{"formula": "[Ti(C₂H₅O₇P₂)(OH)(H₂O)₃]− in water", "case": "octahedral, doublet, ligand bound by 2 phosphoryl O, protonated at alcohol O and phosphoryl O; ligand, in any protonation state: 1-hydroxyethane-1,1-diphosphonate", "xc": "B3LYP-D4/C-PCM with no outer waters", "minimum bond length between Ti and the ligand's phosphoryl O [Å]": 2.014, "longest Ti–O_phosphoryl bond length [Å]": 2.035, "Ti–OH distance [Å]": 1.866, "shortest Ti–OH2 bond length [Å]": 2.174, "length of the longest titanium–water bond [Å]": 2.216}